| Compound | Space group | System | Theory | Remark | Net p spin on the atom (in its PAW sphere) [electrons] |
|---|---|---|---|---|---|
| HfZrO4 | Pc | gallium at the hafnium position adjacent to aluminum at the zirconium position (GaHf–AlZr), polar orthorhombic phase, Hf and Zr in alternate (001) planes, charge -1, spin 1/2, about C1 symmetry, nucleus: O with 2 Zr at 2.01 to 2.24 Å and 1 Hf at 2.13 Å, 2.63 Å from the atom with the most spin | DFT-HSE06 | this charge is never the stable one | 0.049 |
| alpha-Al2O3 | R-3c | C on Al's site next to Si on Al's site, charge +1, spin 1/2, about C3 symmetry, nucleus: O with 1 C at 1.39 Å and 3 Al at 1.97 to 2.17 Å, 1.39 Å from the atom with the most spin, mean of 3 alike | DFT-HSE06 | - | 0.041 |
| HfO2 | Pca2_1 | oxygen self-interstitial adjacent to an oxygen self-interstitial (O_i–O_i), charge +1, spin 1/2, about C1 symmetry, nucleus: O with 3 Hf at 2.04 to 2.18 Å, 2.44 Å from the atom with the most spin | DFT-HSE06 | this charge is never the stable one; the electron may be partly the host's own | 0.045 |
| InGaZnO4 | P2/m | antisite zinc on the gallium sublattice adjacent to hafnium at the indium position (ZnGa–HfIn), Ga and Zn ordered in rows, charge +1, spin 1/2, on the In site with 6 O at a mean 2.19 Å, about Cs symmetry, nucleus: O with 1 Ga at 1.95 Å and 3 In at 2.18 to 2.25 Å, 2.69 Å from the atom with the most spin | DFT-HSE06 | - | 0.031 |
| tetragonal SrTiO3 | I4/mcm | fluorine at the oxygen position adjacent to aluminum at the titanium position (FO–AlTi), charge +1, spin 1/2, on the O site with 4 Sr and 2 Ti at a mean 2.49 Å, about C1 symmetry, nucleus: O with 2 Ti at 1.93 to 1.99 Å and 2 Sr at 2.65 to 2.66 Å, 2.83 Å from the atom with the most spin | DFT-HSE06 | some of the distortion may be the host's own | 0.027 |
| bixbyite Y2O3 | - | oxygen self-interstitial adjacent to an oxygen self-interstitial (O_i–O_i), charge -1, spin 1/2, about C1 symmetry, nucleus: O with 1 O at 2.22 Å and 4 Y at 2.26 to 2.39 Å, part of the defect and with the most spin | DFT-HSE06 | this charge is never the stable one | 0.479 |
| GaN | - | niobium at the gallium position (NbGa), charge 0, spin 1, about C3v symmetry, nucleus: N with 3 Ga at 1.93 to 1.94 Å and 1 Nb at 2.07 Å, 2.07 Å from the atom with the most spin, mean of 3 alike | DFT-HSE06 | - | -0.001 |
| ZrSiO4 | I41/amd | La on Zr's site next to a vacancy of O, charge +2, spin 1/2, about C1 symmetry, nucleus: O with 1 Si at 1.65 Å and 2 Zr at 2.19 to 2.29 Å, 2.29 Å from the atom with the most spin | DFT-HSE06 | the defect's images may have set the spin's place | 0.267 |